With r2SCAN+rVV10, we obtain for the band of the O-H stretch of hydrogen-bonded OH bonded to Si (the higher in wavenumber of 2 such; one mode per cell) at the reacting site after the step O-MoCl4* + H2O → O-MoCl3(OH)* + HCl (earlier: MoCl5 binds at O-H and loses Cl as HCl) on hydroxylated (101) face of α-cristobalite SiO2 with 4.9 OH nm⁻² present as single silanols (1.6 nm² per periodic cell) (remark: not checked against measurements; the product may have lower forms) an out-of-plane IR intensity per cell of 130 km/mol.